DFT results

Q: What does DFT (PBEsol) give for CuNiLaCa in Amm2?
A: The transverse speed of sound in a polycrystal is 1.877 km/s and the elastic Debye temperature is 222.8 K.

Task: estimate the HSE06 hybrid DFT result for La2Lu4CuAg in I4mm.
Answer: transverse speed of sound in a polycrystal 1.610 km/s and elastic Debye temperature 174.9 K

Task: estimate the DFT (PBEsol) result for NiRu3Mo2 in P-6m2.
Answer: transverse speed of sound in a polycrystal 3.232 km/s and elastic Debye temperature 451.2 K

Task: estimate the PET-OMAD-S (machine-learned potential) result for Ag3CuNb8 in I4mm.
Answer: transverse speed of sound in a polycrystal 2.006 km/s and elastic Debye temperature 262.9 K

Q: What does r2SCAN meta-GGA give for CdIn2GeSb3As in Cm?
A: The transverse speed of sound in a polycrystal is 2.061 km/s and the elastic Debye temperature is 216.2 K.

Q: What does MACE-MPA-0 (machine-learned potential) give for ZrHf5C2 in C2/m?
A: The transverse speed of sound in a polycrystal is 1.725 km/s and the elastic Debye temperature is 220.3 K.

Q: What does PET-OMAD-S (machine-learned potential) give for Y6Ru4AgAu in I4/mmm?
A: The transverse speed of sound in a polycrystal is 2.083 km/s and the elastic Debye temperature is 255.6 K.

Q: What does r2SCAN meta-GGA give for Ga4Pb3CaO10 in P1?
A: The transverse speed of sound in a polycrystal is 2.491 km/s and the elastic Debye temperature is 350.5 K.

Task: estimate the DFT (PBEsol) result for Ga2Cr2YC in P4/mmm.
Answer: transverse speed of sound in a polycrystal 3.930 km/s and elastic Debye temperature 537.3 K

Q: What does DFT (PBEsol) give for Sn2In4SeS in I-4?
A: The transverse speed of sound in a polycrystal is 1.727 km/s and the elastic Debye temperature is 182.4 K.

Q: What does SevenNet-0 (machine-learned potential) give for Cd2ZnHgSSe3 in Cm?
A: The transverse speed of sound in a polycrystal is 1.563 km/s and the elastic Debye temperature is 173.7 K.

Q: What does PET-MAD-S 1.6+D3(BJ) (machine-learned potential) give for Zn6Se5O in P31m?
A: The transverse speed of sound in a polycrystal is 2.350 km/s and the elastic Debye temperature is 287.9 K.

Q: What does DFT (PBEsol) give for K2GeBr4 in C2/m?
A: The transverse speed of sound in a polycrystal is 1.629 km/s and the elastic Debye temperature is 171.7 K.

Task: estimate the optB88-vdW result for CdZnCa8Ba2 in I4/mmm.
Answer: transverse speed of sound in a polycrystal 1.863 km/s and elastic Debye temperature 181.7 K

Q: What does DFT (PBEsol) give for Co5Cr in P4/mmm?
A: The transverse speed of sound in a polycrystal is 3.644 km/s and the elastic Debye temperature is 553.0 K.

Task: estimate the DFT (PBEsol) result for PbTlKI4 in Cm.
Answer: transverse speed of sound in a polycrystal 1.108 km/s and elastic Debye temperature 105.9 K

Task: estimate the PET-OMat-S (machine-learned potential) result for Zn2Pt4Sc2PrLa in C222.
Answer: transverse speed of sound in a polycrystal 1.440 km/s and elastic Debye temperature 175.8 K

Q: What does r2SCAN meta-GGA give for HgScOSe in C2/m?
A: The transverse speed of sound in a polycrystal is 1.740 km/s and the elastic Debye temperature is 215.4 K.

Task: estimate the DFT (PBEsol) result for C2GeSi7 in Imm2.
Answer: transverse speed of sound in a polycrystal 4.805 km/s and elastic Debye temperature 630.5 K

Task: estimate the PET-MAD-S 1.6 (machine-learned potential) result for Ti4SiC3 in Pm-3m.
Answer: transverse speed of sound in a polycrystal 5.894 km/s and elastic Debye temperature 852.2 K

Task: estimate the DFT (PBEsol) result for ZnHgCd2STe3 in Amm2.
Answer: transverse speed of sound in a polycrystal 1.571 km/s and elastic Debye temperature 168.8 K

Q: What does DFT (PBEsol) give for Rh4CdMg3Ge2 in Cm?
A: The transverse speed of sound in a polycrystal is 2.475 km/s and the elastic Debye temperature is 322.3 K.

Task: estimate the DFT (PBEsol) result for In2Zn2Ag2Se5S in P1 (remark: doubtful: it relaxed to a cell whose proportions differ from the given one's by over 8%).
Answer: transverse speed of sound in a polycrystal 1.818 km/s and elastic Debye temperature 208.5 K

Q: What does DFT (PBEsol) give for FeGeN2 in P63/mmc?
A: The transverse speed of sound in a polycrystal is 4.207 km/s and the elastic Debye temperature is 646.3 K.